Simulation summary

Formula & Space group & Case & Method & Result \\
\hline
GdKTe2 & R-3m & +1.6% strain along the [0001] axis, no transverse cell relaxation & r2SCAN meta-GGA & maximum site-projected spin moment 7.059 μB; E_strain 1.286 meV/atom; longitudinal stress in uniaxial tension (+) or compression (−) 0.701 GPa \\
RuLu2LiO6 & P21/c & using the LiLa2RuO6 cell parameters & DFT (PBEsol) & maximum site-projected spin moment 1.955 μB \\